Within PBE0@PBE, the (010) face of ordered Sn0.5Ge0.5O2 in Cmmm, no. 65 (9.8 Å slab) is found to have a theoretical smallest direct gap of 3.227 eV. ordered Si1.5Ge0.5C in C2, no. 5 was studied in HSE06@PBE, where its theoretical smallest direct gap equals 0.951 eV.